{"formula": "ordered In0.6Al0.4P0.6As0.4", "sg": "Cm, No. 8", "xc": "HSE06 hybrid DFT", "theoretical smallest direct gap [eV]": 1.832, "median energy of the optical transitions [eV]": 4.896}
{"formula": "C16H10ZnN4O2", "sg": "P-1, No. 2", "case": "at 1 GPa", "xc": "DD-RSH-CAM", "theoretical smallest direct gap [eV]": 4.532}
{"formula": "NiRbO6I", "sg": "P312, No. 149", "case": "at 3 GPa", "xc": "HSE06 hybrid DFT", "theoretical smallest direct gap [eV]": 3.301, "median energy of the optical transitions [eV]": 6.748}
{"formula": "Ga2Se2Te", "sg": "I41md", "case": "+0.75% biaxial strain in the (001) plane", "xc": "DFT (PBEsol)", "theoretical smallest direct gap [eV]": 1.708}
{"formula": "Pb4CdSeTe4", "sg": "Imm2, No. 44", "xc": "DFT-LDA", "theoretical smallest direct gap [eV]": 0.734}
{"formula": "PbCO3", "sg": "Pmmn", "case": "at 8 GPa", "xc": "revPBE0", "theoretical smallest direct gap [eV]": 6.250, "observed": "PbCO3 (Pnma) at ambient pressure: band gap 4.4 eV"}
{"formula": "C20H8F2Mn2O8S2", "sg": "P-1, No. 2", "xc": "HSE06 hybrid DFT", "theoretical smallest direct gap [eV]": 3.254}
{"formula": "SbInF6", "sg": "R-3", "case": "-1.5% biaxial strain in the (0001) plane", "xc": "sX-LDA", "theoretical smallest direct gap [eV]": 4.675}